Simulation summary

| formula | space group | case | theory | remark | result | lab value |
|---|---|---|---|---|---|---|
| Ca2MnO4 | I4/mmm | - | PBEsol+DMFT at 600 K, paramagnetic | - | instantaneous local moment by DMFT 3.097 μB; lasting local moment by DMFT 2.89 μB; paramagnet's gap by DMFT 1.6 eV | - |
| PbSnO4 | Cmmm | - | r2SCAN0 | - | computed least direct gap 2.71 eV; density 8.54 g/cm³; energy above competing phases 15 meV/atom | - |
| titanium disulfide | P$\bar{3}$m1 | - | r2SCAN meta-GGA | - | density 3.07 g/cm³; energy above competing phases -33 meV/atom; cohesive energy 5.03 eV/atom | density 3.22 g/cm³ (293 K), cohesive energy 326.2 kcal/mol (CdI2 type) |
| yttrium disulfide | P2$_{1}$/c | - | r2SCANh | - | net magnetic moment 0.0 μB/atom | - |
| rucklidgeite (PbBi2Te4) | R-3m | - | r2SCAN+rVV10 | - | volume 35 Å³/atom | - |
| Hf$_{6}$NiAl$_{2}$ | P$\bar{6}$2m | (21$\bar{3}$1)-oriented surface, without spin polarization | r2SCAN meta-GGA | - | surface energy 2.1 J/m2 | - |
| cobalt triphosphide | Im$\bar{3}$ | - | r2SCAN meta-GGA | - | computed band gap 0.0 eV | band gap 0.43 eV (skutterudite, 298 K) |
| ScAl(BO$_{3}$)$_{2}$ | R$\bar{3}$ | - | derived from r2SCAN and from AFQMC on cohesion (with the RPA's size correction) | - | cohesive energy per volume by AFQMC 0.759 eV/Å³ | - |
| Y$_{5}$Ni$_{2}$As | I4/mcm | - | r2SCAN meta-GGA | - | formation energy -0.6 eV/atom | - |
| MnP$_{4}$O$_{12}$ | Pbcn | - | r2SCAN+U | the magnetic order is undecided | largest atomic moment 2.57 μB; magnetisation 0.15 T; lead of parallel spins over the best other order 0.0 meV per magnetic atom | - |
| LiNi$_{2}$GaO$_{4}$ | Cmmm | - | r2SCAN+U | - | bulk modulus 179 GPa | - |
| ordered AgI$_{1.5}$Cl$_{0.5}$ | P$\bar{1}$ | (10$\bar{1}$)-oriented surface | r2SCAN+rVV10 | - | surface energy 0.2 J/m2 | - |